formula	case	method	remark	activation energy from the adsorbed state [eV]
amorphous HfO2 with 6.7 × 10¹⁴ F atoms/cm²	reaction HfCl4 → HfCl3* + Cl*, 1.19 nm² cell	ωB97M-V//r²SCAN+rVV10	r2SCAN+rVV10 missed its lab check on barriers; a lower path may exist; an unconfirmed saddle; includes a rearrangement of the surface; one patch of a glass that a learned potential made; the saddle may be that of another motion; the slab has a lower form	0.55